DFT results

vdW-DF3-opt2 run on Sb2STe2 in P2/m finished: ΔH_f = -0.2 eV per atom
TM run on Pb3SrSb2O in Imm2 (remark: doubtful: the cell and its end members may not have kept one structure) finished: formation energy referenced to the I4mm phases of Sr4Sb2O and Pb4Sb2O = -34.64 meV atom⁻¹
r2SCAN run on Ca6Mg2O in Fm-3m, N substituting for O, 1 in 4 finished: density of electronic states g(E) within roughly 0.4 eV on either side of the Fermi level = 0.745 states/eV per atom
HSE06 run on NiCo5 in P-62m, (10-10) facet, thickness t = 7.4 Å (remark: doubtful: the run may have ended in a false, metastable or unconverged electronic or spin state) finished: density of electronic states g(E) within roughly 0.2 eV on either side of the Fermi level = 0.203 states/eV per atom, DOS spin polarization near E_F = 3.84 %, largest single-site spin moment (m_max) = 2.173 Bohr magnetons